First-principles data

compound  space group  theory  result
NaIrO3  Cmcm  r²SCAN  elastic constant (C11) 382 GPa; elastic constant (C12) 49.5 GPa; elastic constant (C13) 43.2 GPa; elastic constant (C22) 118 GPa; elastic constant (C23) 64.1 GPa; elastic constant (C33) 306 GPa
CaBaGe  Pnma  r²SCAN  elastic constant (C11) 58.4 GPa; elastic constant (C12) 15.0 GPa; elastic constant (C13) 23.6 GPa; elastic constant (C22) 61.4 GPa; elastic constant (C23) 23.9 GPa; elastic constant (C33) 46.0 GPa
C6H10EuN3O11P2  C2/c  r2SCAN+rVV10  elastic constant (C46) -0.8 GPa
Zn2CuCa2As3  P6_3/mmc  r²SCAN  elastic constant (C11) 153 GPa; elastic constant (C12) 42.0 GPa; elastic constant (C13) 31.0 GPa; elastic constant (C33) 107 GPa; elastic constant (C44) 33.2 GPa
NiLuGe2  Cmcm  r²SCAN  elastic constant (C44) 56.6 GPa; elastic constant (C55) 52.6 GPa; elastic constant (C66) 30.8 GPa
Ga2BaO4  C2  r²SCAN  elastic constant (C11) 156 GPa; elastic constant (C12) 55.3 GPa; elastic constant (C13) 60.8 GPa; elastic constant (C22) 50.3 GPa; elastic constant (C23) 36.5 GPa; elastic constant (C33) 85.5 GPa
TiCr7O12  P1  r2SCAN+U  elastic constant (C11) 365 GPa; elastic constant (C12) 185 GPa; elastic constant (C13) 145 GPa; elastic constant (C22) 367 GPa; elastic constant (C23) 125 GPa; elastic constant (C33) 410 GPa
Mg5Pd6P  Cmmm  r²SCAN  elastic constant (C11) 176 GPa; elastic constant (C12) 48.5 GPa; elastic constant (C13) 98.3 GPa; elastic constant (C22) 170 GPa; elastic constant (C23) 110 GPa; elastic constant (C33) 117 GPa